First-principles data

| compound | space group | method | Vzz(Ni) [×10²¹ V/m²] | EFG asymmetry (Ni) | absolute value of eQV_zz/h at the nickel nucleus [MHz] | maximum nickel nuclear quadrupole resonance (NQR) frequency [MHz] | Vzz(Ge) [×10²¹ V/m²] | EFG asymmetry (Ge) |
|---|---|---|---|---|---|---|---|---|
| Ge2Ni2Y3 | Immm | r2SCAN | -3.65 | 0.16 | 14.3 | 7.17 | 3.53 | 0.64 |